Computed values

According to HSE06, the (10-1) surface of BiAlS3 (P21/c) (ending in S over S and S, from the bulk band edges) has an ionization potential of 6.77 eV. According to HSE06, potassium incorporated on the tin sublattice neighboring a missing tin atom (K_Sn–V_Sn) in romarchite (SnO) has a binding energy (positive if they attract) (K_Sn(-1) + v_Sn(-2) → K_Sn–v_Sn(-3)) of -0.12 eV. At the r2SCAN level, a (11-1) slab of MgH4C4O6 (C2/c, no. 15) (MgH termination above 2 O) shows a computed gap at face of 4.28 eV. According to r²SCAN+rVV10 with HSE06 band edges, aluminum incorporated on the beryllium sublattice (Al_Be) in BeZnTe2 (Pmn21, no. 31) has a transition level above valence band (+1/-1) of 2.21 eV and a transition level below conduction band (+1/-1) of 0.41 eV. At the HSE06 level, a (101) slab of MoVO5 (P4/n, no. 85) (half a plane of O termination above O, half a plane of O and Mo, from the bulk band edges) shows an ionization potential of 8.31 eV. At the PBE0 level, a missing hafnium atom neighboring interstitial lithium (V_Hf–Li_i) in monoclinic HfO2 (P21/c, no. 14) (remark: the host may rearrange around v_Hf(-2)) shows a binding energy (positive if they attract) (v_Hf(-2) + Li_i(+1) → v_Hf–Li_i(-1)) of 3.19 eV. At the r2SCAN level, a (010) slab of alpha-AlNa3H6 (H termination above H and NaH) shows a surface energy of 0.48 J/m². According to HSE06, aluminum incorporated on the tin sublattice (Al_Sn) in SnSrO3 (Cmcm, no. 63) has a transition level above valence band (+2/0) of 0.95 eV, a transition level below conduction band (+2/0) of 3.18 eV, a transition level above valence band (0/-1) of 1.29 eV and a transition level below conduction band (0/-1) of 2.83 eV. At the r2SCAN level, a (001) slab of Cr2Cu5O10 (P-1, no. 2) (O termination above O and Cu) shows an outer atoms move out from slab middle (O) of -0.01 Å. At the r2SCAN level, Ni migration by the vacancy mechanism in Ru (P63/mmc) (hcp, on Ru's site, paired with a vacancy of Ru) shows a migration barrier (in all three dimensions) of 2.10 eV, a top of the highest hop in which the guest moves of 1.75 eV, an activation energy of diffusion of 4.84 eV, a vacancy formation energy of 2.89 eV and a solute-vacancy binding energy (positive if they attract) of 0.16 eV. At the r²SCAN with HSE06 band edges level, a missing sulfur atom (V_S) in Zn2MgS3 (Imm2, no. 44) (site 4d at 0 0.17 0.26) shows a transition level above valence band (+2/0) of 1.90 eV, a transition level below conduction band (+2/0) of 1.79 eV, a transition level above valence band (0/-1) of 3.27 eV, a transition level below conduction band (0/-1) of 0.43 eV, a transition level above valence band (-1/-2) of 3.50 eV and a transition level below conduction band (-1/-2) of 0.20 eV. At the r²SCAN with HSE06 band edges level, a cesium antisite on the barium site (Cs_Ba) in Dion–Jacobson Ta3Ba2CsO10 (remark: further charges may be stable) shows a transition level above valence band (0/-1) of 0.71 eV and a transition level below conduction band (0/-1) of 2.67 eV. At the HSE06 level, Si on C's site next to interstitial H in C (Fd-3m) (remark: Si_C–H_i(0) is lower with its parts further apart) shows a transition level above valence band (+1/0) of 2.03 eV, a transition level below conduction band (+1/0) of 3.28 eV, a transition level above valence band (0/-1) of 3.66 eV and a transition level below conduction band (0/-1) of 1.65 eV. At the r2SCAN level, a (001) slab of SnZnCu2Se4 (I-42m, no. 121) (half a plane of Cu termination above 2 Se) shows an outer atoms move out from slab middle (Cu) of -1.16 Å. At the r2SCAN level, a (110) slab of Nb6SbTe (Pm-3, no. 200) (half a plane of SbTe termination above 2 Nb) shows an outer atoms move out from slab middle (Sb) of -0.07 Å and an outer atoms move out from slab middle (Te) of -0.04 Å. At the HSE06 level, magnesium incorporated on the zinc sublattice neighboring tin incorporated on the indium sublattice (Mg_Zn–Sn_In) in ZnGaInO4 (P2/m, no. 10) (an ordered alloy) (remark: shallow levels aren't counted) shows an only stable charge of 1 e.